DFT results

Formula; Case; Functional; Remark; Result
Ni/Si-terminated NiSi(111) with adsorbed SiH2I2; -; r²SCAN+rVV10//rev-vdW-DF2; "the same calculation in rev-vdW-DF2 missed its lab check on binding energies; some starts fell apart, so it may be short-lived"; "G_ads (harmonic), 10 Pa, 200 °C 0.55 eV; G_ads (harmonic), 10 Pa, 300 °C 0.80 eV; G_ads (harmonic), 10 Pa, 400 °C 1.05 eV"
a free-standing (011) film of 7 cation layers cut from polar orthorhombic (Pca21) Hf0.5Zr0.5O2; polar axis c, Hf and Zr in alternate planes, bare; r²SCAN+rVV10; "not checked against measurements; it may have no barrier to the lower form; only metastable; the k-mesh can miss a band edge"; "ionisation potential at the positive polar surface 4.54 eV; ionisation potential at the negatively polarised face 6.36 eV; electron affinity χ of the positively poled surface 1.80 eV; electron affinity of the negative polar surface 3.62 eV; computed bandgap (counting any surface states) 2.74 eV"
single Mo atom on freestanding 1H-NbS2 monolayer with one S vacancy in the top S layer; -; rev-vdW-DF2; the same calculation in r2SCAN+rVV10 missed its lab check; "binding strength at the deepest site, measured from the isolated atom (positive if bound) 5.40 eV; saddle-point energy for passing through, measured from the free-atom limit -3.54 eV; energy at the most stable site relative to bulk Mo 1.36 eV; energy of the penetration transition state referenced to bulk Mo 3.22 eV; energy at the most stable site relative to an adatom on the pristine sheet 0.10 eV; energy change from an adatom on the pristine sheet to the transition state for crossing the sheet 1.97 eV"
InGaZnO4 in a low-density amorphous state at 4.75 g/cm³; "O atom (of a hydroxyl; neighbours Zn at 2.01 Å (which has 4 O), Ga at 2.15 Å (5 O), In at 2.30 Å (5 O); H at 0.993 Å; 0.99 Å from the defect) at interstitial H (charge +1; as a hydroxyl; nearest metals Zn at 2.5 Å, Ga at 2.6 Å, Zn at 2.6 Å, In at 2.6 Å and In at 2.8 Å)"; HSE06 ΔSCF on r²SCAN geometries; "a learned potential made the glass; without the cell's charged background, about 0.2 eV higher per unit of positive charge"; O 1s core-level shift (CLS) from the mean O binding energy in the pristine film 1.97 eV
HfBr4 on Si(100)(2×1) with a single OH and a single H on each dimer, the OH groups aligned on one side of the row; molecular adsorption, coverage 0.85 nm⁻²; RPBE-D3//r²SCAN+rVV10; not checked against measurements; energy of adsorption, negative when adsorption is favorable -0.95 eV
O vacancy near the interface of a SiO2 layer on the polar faces of GaN; 6.1 Å into the amorphous SiO2 from interface 1, the Ga face, (0001), of GaN against SiO2, total charge 0, reaction: Si-Si + H2O → Si-OH + H-Si; r²SCAN+rVV10 + transition-state theory with a kT/h prefactor; "one path at one site in one model; may include a change elsewhere in the stack; not checked against measurements"; "lg(k_f/s⁻¹), ZPE-corrected, at 125 °C 1.0; lg(k_f/s⁻¹), ZPE-corrected, at 400 °C 6.1; log10 of the backward rate constant in s⁻¹, including ZPE correction, at 125 °C -32.0; log10 of the backward rate constant in s⁻¹, including ZPE correction, at 400 °C -13.4"
Ga-Zn-O in the amorphous phase (Ga:Zn at. ratio 2:1); "Ga atom (neighbours O at 1.82, 1.84, 1.89 and 1.91 Å; nearest metal Ga at 3.24 Å; 2.31 Å from the defect) at interstitial H (charge +1; as a hydroxyl; nearest metals Ga at 2.2 Å, Ga at 2.3 Å, Ga at 2.6 Å, Ga at 2.8 Å and Ga at 3.4 Å)"; r2SCAN; "such values missed their lab check; a learned potential made the glass"; "⁷¹Ga C_Q -19.5 MHz; EFG asymmetry parameter η 0.54"
hcp elemental thallium; crystal structure from r2SCAN; HSE06 + Boltzmann transport with a constant mean free path; the same calculation in r2SCAN missed its lab check; "low-field ordinary Hall constant at 295 K for a field applied along the a direction (positive if hole-like) -1.35 ×10⁻¹⁰ m³/C; weak-field ordinary Hall constant at 295 K for a c-axis field (positive if hole-like) -1.75 ×10⁻¹⁰ m³/C; orientationally averaged weak-field ordinary Hall coefficient at 295 K -1.48 ×10⁻¹⁰ m³/C"